DFT results

[HSE06 hybrid DFT] GdMoO4Cl (C2/m, #12): calculated lowest direct bandgap = 4.27 eV
[r2SCAN meta-GGA] Mg5Ag2Ga2 (C2/m, #12): imaginary part of the interband dielectric function at 3 eV = 9.9, imaginary part of the interband dielectric function at 5 eV = 1.9